At the DFT (PBEsol) level, B1 Co3 [I4̄2m] shows a formation energy per atom of -0.21 eV/atom.